Calculations on a (100) surface slab of W8Nb (about 10 Å thick) with r2SCAN yield a density of states within about 0.2 eV of the Fermi energy of 0.656 states/eV per atom.
Calculations on an Al2ScSi2(11-20) slab in P-3m1, #164 (10.3 Å film) with HSE06 yield a density of states within about 0.2 eV of the Fermi energy of 0.277 states/eV per atom.